Calculated properties

otherwise hydrogen-covered germanium (001)-(2×1) surface, reaction GeH3CH3(g) → GeH2CH3* + H* (dissociative adsorption) at the two atoms of one dimer (bare Ge and bare Ge), 2.56 nm² simulation cell by r²SCAN+rVV10 → Ge-Ge distance at the transition state (a bond that the reaction forms) 2.95 Å, H-Ge distance at the transition state (a bond that the reaction forms) 1.65 Å, Ge-H distance at the transition state (a bond that the reaction breaks) 1.87 Å, lower bound on the transition state's imaginary frequency 245 cm-1